Computed values

Within harmonic transition-state theory on optB88-vdW//rev-vdW-DF2, Mo(OH)Cl4(ads) → MoOCl4(ads) + H(ads) on tetragonal MoSi2(110) (Mo/Si termination) (remark: the same calculation in rev-vdW-DF2 missed its lab check on barriers) is found to have a log10 of the forward rate constant in s⁻¹ (200 °C) of -0.3, a log10 of the forward rate constant in s⁻¹ (300 °C) of 2.0, a log10 of the forward rate constant in s⁻¹ (400 °C) of 3.6 and a log10 of the backward rate constant in s⁻¹ (300 °C, per site at unit coverages) of 1.1.
Within PBE0-D3(BJ) on r2SCAN+rVV10 geometries, one H2O molecule in amorphous Si28B24N54C8H10 cell representing SiBCN with 8 at.% H (site: bottleneck of one cell, ring atoms: 3 Si, 4 B, 1 C, 6 N, center to nearest atom of undisturbed glass: 1.63 Å, closest contact: H–N 1.64 Å) (remark: not checked against measurements; the glass is a bond-switching model; for the intact gas, which may also react with the glass) is found to have a barrier to permeation (highest point of the easiest path through the glass, relative to the free gas) of 0.80 eV and a barrier to diffusion (highest point of the easiest path through the glass, relative to the lowest site) of 1.58 eV.